{"formula": "F occupying an interstitial site under the Si-terminated (021) face of C49-TiSi2", "case": "axes a < c < b, 1.2 F atoms/nm², most stable site up to 2.37 Å deep", "xc": "rev-vdW-DF2", "remark": "the real surface would probably be partly covered by its own adatoms; a host atom moved far off its site; metastable, as a structure with a displaced host atom lies lower", "largest displacement of a host atom [Å]": 1.27, "strain energy of the host lattice [eV]": 1.38}